Calculations on the reaction SiH3(NiPr2) → SiH2(NiPr2)* + H* (SiH3(NiPr2) = (diisopropylamino)silane) at a full inhibitor layer of butanethiol (bound by BuSH → C4H9S* + ½ H2; 6.1 per nm²), less one molecule per cell, on bare (110) face of tungsten (1.48 nm² cell) with r2SCAN+rVV10 (remark: the reference layer relaxed to a lower form) yield a Si–H distance of the forming or breaking bond in the activated complex of 2.01 Å and a H–W distance of the forming or breaking bond in the activated complex of 1.79 Å.